{"compound": "the gas-phase protolysis TiI4 + CH3CH2OH → Ti(CH3CH2O)I3 + HI", "method": "ωB97M-V//ωB97X-D3(BJ)", "remark": "this method missed its lab check on transition metals' reaction enthalpies", "enthalpy of reaction at 298 K [kJ/mol]": -42.5, "molar Gibbs energy change on reaction at 100 °C and a pressure of 1 bar [kJ/mol]": -45.7, "molar Gibbs energy change on reaction at 200 °C and a pressure of 1 bar [kJ/mol]": -46.2, "molar Gibbs energy change on reaction at 300 °C and a pressure of 1 bar [kJ/mol]": -46.8, "molar Gibbs energy change on reaction at 400 °C and a pressure of 1 bar [kJ/mol]": -47.4}
{"compound": "amorphous HfO2 with 6.7 OH per nm²", "system": "band of the O-H stretch of hydrogen-bonded OH bonded to two Hf (the lower in wavenumber of 2 such; one mode per cell) at the reacting site after the step O-HfCl3* + H2O → O-HfCl2(OH)* + HCl (earlier: HfCl4 binds at O-H and loses Cl as HCl), 1.2 nm² cell", "method": "rev-vdW-DF2", "remark": "one small patch, and a learned potential made the glass; the product may have lower forms", "bond length averaged over the stretching bonds [Å]": 1.036}
{"compound": "the reaction SiH2I2* → SiHI2* + H* on Si-terminated PtSi(011) (axes b < a < c) precovered with 6.3 Cl per nm²", "system": "1.58 nm² cell", "method": "RPBE//rev-vdW-DF2", "remark": "the surface itself rearranges", "activation energy of the reverse reaction from the separately adsorbed products [eV]": 1.03, "saddle-point energy with respect to the gaseous reactant [eV]": 2.84}
{"compound": "molybdenum disulfide", "system": "Mo PKA, 2H stacking, 6 S nearest neighbours, 0 K, 150-atom cell with r2SCAN+rVV10 lattice parameters, initial velocity roughly 3° from [10-10], at 65° to a bond, line of flight passing 1.4 Å from the Mo atom 2.8 Å ahead, individual trajectory for a 51.4 eV recoil", "method": "RPBE on r²SCAN geometries", "remark": "not checked against measurements", "trajectory's peak potential energy above that of the defect-free crystal [eV]": 39.25}
{"compound": "TiF4/SiH3CH3 process 5 TiF4 (gas) + 13 SiH3CH3 (gas) -> Ti5Si3 (solid) + 10 SiH2F2 (gas) + 3 H2 (gas) + 13 CH4 (gas)", "method": "ωB97M-V with measured sublimation enthalpies and rev-vdW-DF2's formation energy of the solid", "remark": "this method missed its lab check", "heat of reaction at 298 K (ΔH) [eV]": -10.19}
{"compound": "m-HfO2(-111) fluorinated to 18.3 F per nm²", "system": "reaction Hf* + F* + H(Me2amd)(g) → Hf(Me2amd)* + HF(g) (Me2amd = N,N'-dimethylacetamidinate) at a top Hf atom (originally bonded to 6 F; already out on the surface, 6.3 Å from its lattice site), after surface restructuring, in a cell of 1.31 nm²", "method": "rev-vdW-DF2//r²SCAN+rVV10", "remark": "not checked against measurements; the surface has many rebuilt forms, and lower ones may exist; the surface is metastable, as it has a lower form", "energy change on ligand uptake [eV]": 0.18}
{"compound": "α-cristobalite SiO2 (101) with silanol number αOH = 4.9 nm⁻² (single silanols)", "system": "C atom (in C5H5FeO3; bonded to H, 2 C and Fe; one of 3 alike) of the adsorbed product of the step O-Fe(C5H5)* + O3 → O-Fe(C5H5O3)* (earlier: FeCp2 binds at O-H and loses Cp as CpH), areal coverage of 0.61 per square nanometer", "method": "r²SCAN ΔSCF on r²SCAN+rVV10 geometries", "remark": "not checked against measurements; the product may have lower forms; less sure, as electrons probably drifted into a level that the hole pulls down", "core-level C 1s binding-energy shift (relative to C bonded to H, 2 C and Fe in gaseous FeCp2) [eV]": 0.13, "final-state (screening) part of the C 1s shift (relative to C bonded to H, 2 C and Fe in gaseous FeCp2) [eV]": -0.67}
{"compound": "Sb in place of one Al atom in the top plane of the Al-terminated NiAl(100) surface", "method": "rev-vdW-DF2", "remark": "this method missed its lab check on pure metals; run without spin, though it may be magnetic; metastable, as the impurity lies lower away from the site", "segregation energy relative to the equivalent site 5.7 Å below the surface (negative if this site is favored) [eV]": -2.35}
{"compound": "amorphous In-Ga oxide (In:Ga = 1:2)", "system": "In atom (bonded to 5 O and 1 H; to 6 O without the defect; 2.25 Å from the defect) at an O vacancy holding one H (charge +1; as H on metal; the missing O was bonded to 2 In and 2 Ga; nearest metals Ga at 1.9 Å, In at 2.1 Å, In at 2.3 Å, Ga at 2.5 Å and Ga at 3.7 Å)", "method": "HSE06 on r²SCAN geometries", "remark": "such values missed their lab check, which had only other elements; a learned potential made the glass; the structure isn't a minimum in HSE06", "¹¹⁵In NMR quadrupolar coupling parameter C_Q [MHz]": -235}
{"compound": "reaction Si3H8* → SiH3SiH2* + SiH3* on Ni/Si-terminated NiSi(111) precovered with 8.6 CO per nm²", "system": "supercell area of 1.16 nm²", "method": "harmonic transition-state theory on r²SCAN+rVV10//rev-vdW-DF2", "remark": "the same calculation in rev-vdW-DF2 missed its lab check on clean surfaces' barriers; the surface itself rearranges; the barrier may be too high, as the path starts above the reactants' lowest state; the layer rearranges into a higher form than its reference, and a lower one may exist", "log₁₀ of the forward rate constant kf (s⁻¹) at 200 °C": -26.3, "log₁₀ of the forward rate constant kf (s⁻¹) at 300 °C": -19.7, "log₁₀ of the forward rate constant kf (s⁻¹) at 400 °C": -15.1}
{"compound": "alpha-As2Te3", "space_group": "C2/m", "system": "Nb on As's site, on the 4i site with 6 Te neighbours at a mean 2.87 Å", "method": "r²SCAN+rVV10 with HSE06 band edges", "remark": "not converged with the cell's size; spin-orbit coupling matters here, and is left out; less sure for a partly filled d or f shell; a charge may not be stable; this method missed its lab check", "(2-/1+) CTL above the VBM [eV]": 0.62, "(2-/1+) CTL below the CBM [eV]": 0.14}
{"compound": "(2×2) phase of fcc-site O on Ir(111) at 1/4 ML coverage", "system": "Cl atom (in C2H6ClSi; bonded to Si, and to Ir of the surface) of reacted SiMe2Cl2 (split into C2H6ClSi (on Ir and O) and Cl (on Ir)), areal coverage of 0.98 per square nanometer", "method": "r²SCAN on r²SCAN+rVV10 geometries", "remark": "other products may be lower", "Bader effective charge of chlorine in the ground state [e]": -0.63, "Bader charge on core-ionised Cl, counting the hole's positive charge [e]": -0.05, "number of electrons gained by the adsorbate on core-hole formation from Bader analysis, which overestimates the charge transfer": 0.46}
{"compound": "gas-phase reaction CoCp2 + C6H5OH → Co(OC6H5)Cp + CpH", "system": "second reactant: a molecular model of a phenolic hydroxyl; surface modeled: an oxidised carbon mask, or a resist", "method": "PBE0-D3(BJ)//ωB97X-D3(BJ)", "remark": "not checked against measurements; part of the path wasn't followed, so the barrier may be higher", "activation enthalpy ΔH‡ at 298 K for the doublet pathway from isolated reactants [kJ/mol]": 77.3}
{"compound": "gas-phase reaction Al(CH3)3 + CH3CH2OH → Al(CH3CH2O)(CH3)2 + CH4", "method": "r²SCAN-D4//ωB97X-D3(BJ)", "enthalpy of reaction at 298 K [kJ/mol]": -150.5}
{"compound": "an O vacancy with added 2 F near the interface of monoclinic HfO2(001) on amorphous SiO2", "system": "0.5 Å into the monoclinic HfO2 from interface 2", "method": "r2SCAN", "remark": "one site in one model; includes a wider rearrangement of the stack; not checked against measurements", "binding energy (positive if bound) relative to 2 separate atoms of interstitial F 4.7 Å into the amorphous SiO2 (Fermi level at the VBM of monoclinic HfO2) [eV]": 6.99, "binding energy (positive if bound) relative to 2 separate atoms of interstitial F 4.7 Å into the amorphous SiO2 (Fermi level at mid-gap of monoclinic HfO2) [eV]": 6.99, "binding energy (positive if bound) relative to 2 separate atoms of interstitial F 4.7 Å into the amorphous SiO2 (Fermi level at the CBM of monoclinic HfO2) [eV]": 2.70}
{"compound": "rhombohedral lanthanum aluminate", "system": "vacancy–hydrogen defect pair (Va(La)–H(i)), charge -2, C2 symmetry, local vibrational mode: the 2nd highest of 2, a bend or wag of H across its bond to O", "method": "r2SCAN", "harmonic isotopic shift on replacing ¹⁶O with ¹⁸O at a site 0.97 Å from the defect's H [cm-1]": -3.4}